* CoVO3(PO4) (P21): r²SCAN+U crystal density 3.31 g cm⁻³, E_compound − E_competing phases 162 meV atom⁻¹
* MnZr(BO3)2 (R-3): DFT (PBE) volume per atom 10.6 A^3/atom
* 4H-C: hybrid DFT (HSE06) calculated band gap 5.74 eV [observed: C (diamond, Fd-3m): band gap 5.47 eV (undoped)]
* CrO (chromium oxide) (R-3m): DFT (r2SCAN) volume per atom 11.3 A^3/atom